Calculated properties

At the optB86b-vdW level, a bilayer of GaSe-type In2SeTe (Te-In-In-Se from the bottom) on GaSe-type In2SeTe (Se-In-In-Te from the bottom) midway between AbbA BaaB and AbbA CbbC stacking (registry given bottom first, anions in caps) (remark: not checked against measurements; sensitive to the choice of valence shells) shows an energy relative to AbbA BaaB stacking of 23.66 meV per unit cell and an interlayer spacing between the facing atomic planes of 3.435 Å.

According to r2SCAN+rVV10, a bilayer of GaSe-type GaInSe2 (Se-Ga-In-Se from the bottom) on GaSe-type GaInSe2 (Se-In-Ga-Se from the bottom) in AbbA CbbC stacking (registry given bottom first, anions in caps) (remark: not checked against measurements) has an energy relative to AbbA BaaB stacking of -1.75 meV per unit cell, an interlayer spacing between the facing atomic planes of 3.192 Å and an interlayer breathing mode of rigid layers of 22.2 cm-1.

At the rev-vdW-DF2 level, a bilayer of GaSe-type In2SSe (S-In-In-Se from the bottom) on InSe midway between AbbA BaaB and AbbA CbbC stacking (atomic planes listed from the bottom, A/B/C for anions, layers strained to share one in-plane unit cell) (remark: not checked against measurements; sensitive to the choice of valence shells) shows an energy relative to AbbA BaaB stacking of 16.51 meV per unit cell and an interlayer spacing between the facing atomic planes of 3.107 Å.

At the r2SCAN+rVV10 level, a bilayer of GaSe-type Ga2SSe (Se-Ga-Ga-S from the bottom) on GaS with its upper layer shifted 1/6 of the cell's long diagonal from AbbA AccA stacking (sites lettered from the bottom, anions in capitals, strained to a common lattice, AbbA BaaB is at 1/3) (remark: not checked against measurements) shows an energy relative to AbbA BaaB stacking of 38.18 meV per unit cell, an interlayer spacing between the facing atomic planes of 3.613 Å and an electrostatic potential step (vacuum above minus below) of -224.0 mV.

At the LDA level, an antiparallel bilayer of GaSe-type AlS on GaS midway between AbbA BaaB and AbbA CbbC stacking (atomic planes listed from the bottom, A/B/C for anions, layers strained to share one in-plane unit cell) (remark: not checked against measurements) shows an energy relative to AbbA BaaB stacking of 13.54 meV per unit cell, an interlayer spacing between the facing atomic planes of 3.188 Å and an electrostatic potential step (vacuum above minus below) of 32.2 mV.

At the r2SCAN+rVV10 level, a bilayer of GaSe-type Ga2SSe (S-Ga-Ga-Se from the bottom) on GaSe-type Ga2SSe (Se-Ga-Ga-S from the bottom) with its upper layer shifted 5/6 of the cell's long diagonal from AbbA AccA stacking (sites lettered from the bottom, anions in capitals, AbbA BaaB is at 1/3) (remark: not checked against measurements) shows an energy relative to AbbA BaaB stacking of 44.93 meV per unit cell and an interlayer spacing between the facing atomic planes of 3.548 Å.